DFT results

- cubic Ti3Sb in Pm-3m, no. 221: r2SCAN density of states within about 0.2 eV of the Fermi energy 1.323 states/eV per atom, average Fermi velocity 2.153 10⁵ m/s, polarization-averaged intraband plasma energy 3.651 eV, directionally averaged resistivity–mean free path product 10.65 10⁻¹⁶ Ω m²
- VOsPt2 in P4/mmm: WC density of states within about 0.2 eV of the Fermi energy 0.908 states/eV per atom, average Fermi velocity 3.536 10⁵ m/s, electron spin polarization in an energy window around EF 33.32 %, maximum local spin moment 0.429 μB
- hexagonal RuZn2Ge in P63/mmc, no. 194: PBEsol density of states within about 0.2 eV of the Fermi energy 0.501 states/eV per atom, modulus of rigidity (Hill average) 49.43 GPa, VRH Young's modulus 132.6 GPa, elastic stiffness constant C11 237.7 GPa, elastic stiffness constant C12 161.0 GPa, elastic stiffness constant C13 74.80 GPa
- Ti2ZnN MAX phase, biaxially strained by +1% in the (0001) plane: r2SCAN+rVV10 density of states within about 0.2 eV of the Fermi energy 0.448 states/eV per atom, strain-induced change in total energy 2.677 meV per atom, average in-plane stress (tensile positive) 3.517 GPa
- tetragonal Cu3Al2 in I4/mmm, no. 139: LDA density of states within about 0.2 eV of the Fermi energy 0.238 states/eV per atom
- Sr2Mg2Zn2Si3Ge in C2, on the lattice of Sr2Mg2Au2Si3Ge: PBEsol density of states within about 0.2 eV of the Fermi energy 0.321 states/eV per atom
- V3Ag2 in I4/mmm: LDA density of states within about 0.2 eV of the Fermi energy 0.791 states/eV per atom
- Zr2CuZn in P4/mmm, on the lattice of Zr2AuZn: r2SCAN density of states within about 0.2 eV of the Fermi energy 1.104 states/eV per atom, average Fermi velocity 3.179 10⁵ m/s
- cubic Ti2WZn in Fm-3m, no. 225: PBEsol density of states within about 0.2 eV of the Fermi energy 0.953 states/eV per atom, average Fermi velocity 3.066 10⁵ m/s, modulus of rigidity (Hill average) 52.37 GPa, VRH Young's modulus 142.2 GPa, polarization-averaged intraband plasma energy 4.284 eV, directionally averaged resistivity–mean free path product 8.539 10⁻¹⁶ Ω m²
- ZrIr2Zn in P4/mmm, -0.75% biaxial strain in the (110) plane: HSE06 density of states within about 0.2 eV of the Fermi energy 0.143 states/eV per atom, strain-induced change in total energy 2.198 meV per atom, average in-plane stress (tensile positive) -3.160 GPa
- cubic AlTe in F-43m, no. 216: HSE06+D3(BJ) density of states within about 0.2 eV of the Fermi energy 0.903 states/eV per atom, average Fermi velocity 5.636 10⁵ m/s
- orthorhombic TaMoAu2 in Pmmm, no. 47, fixed TaMoIr2 cell: LDA density of states within about 0.2 eV of the Fermi energy 0.923 states/eV per atom, average Fermi velocity 3.669 10⁵ m/s
- hexagonal Co3N in P6322, no. 182: HISS (remark: doubtful: the cell isn't fully relaxed) density of states within about 0.2 eV of the Fermi energy 0.262 states/eV per atom, electron spin polarization in an energy window around EF -35.08 %, maximum local spin moment 2.180 μB
- cubic La3SnO in Pm-3m, no. 221, +1.6% (001) biaxial strain, out-of-plane dimension fixed: LDA density of states within about 0.2 eV of the Fermi energy 0.936 states/eV per atom, strain-induced change in total energy 7.411 meV per atom, average in-plane stress (tensile positive) 2.785 GPa
- hexagonal SrNi2Cu3 in P6/mmm, no. 191: MS0 (remark: doubtful) density of states within about 0.2 eV of the Fermi energy 0.586 states/eV per atom
- hexagonal Sr2NiCuSb2 in P-6m2, no. 187, biaxially strained by +2.4% in the (0001) plane: r2SCAN density of states within about 0.2 eV of the Fermi energy 0.681 states/eV per atom, strain-induced change in total energy 13.71 meV per atom, average in-plane stress (tensile positive) 3.289 GPa
- tetragonal VPd2Ag in P4/mmm, no. 123: BLYP density of states within about 0.2 eV of the Fermi energy 0.946 states/eV per atom, average Fermi velocity 3.532 10⁵ m/s
- orthorhombic ordered HfSe0.5S0.5 in Imma, no. 74: AM05 density of states within about 0.2 eV of the Fermi energy 0.380 states/eV per atom
- tetragonal BaCu2AlS4 in I-42m, no. 121: HSE12+SOC density of states within about 0.2 eV of the Fermi energy 0.358 states/eV per atom
- CuNbAl2 in P4/mmm: OFR2 density of states within about 0.2 eV of the Fermi energy 0.269 states/eV per atom, average Fermi velocity 5.849 10⁵ m/s
- YRhIn2 in Cmcm, +1.6% biaxial strain in the (100) plane: r2SCAN density of states within about 0.2 eV of the Fermi energy 0.557 states/eV per atom, strain-induced change in total energy 3.008 meV per atom, average in-plane stress (tensile positive) 1.129 GPa
- monoclinic CoPtSe4 in P2/m, no. 10, +3% strain along the [010] axis, no transverse cell relaxation: SG4 density of states within about 0.2 eV of the Fermi energy 0.341 states/eV per atom
- rhombohedral ZrTi2VN4 in R3m, no. 160: PBEsol density of states within about 0.2 eV of the Fermi energy 0.488 states/eV per atom, modulus of rigidity (Hill average) 178.6 GPa, VRH Young's modulus 445.9 GPa, elastic stiffness constant C11 509.3 GPa, elastic stiffness constant C12 161.9 GPa, elastic stiffness constant C13 204.7 GPa
- orthorhombic Y2Si3 in Fdd2, no. 43: HSE06 density of states within about 0.2 eV of the Fermi energy 0.339 states/eV per atom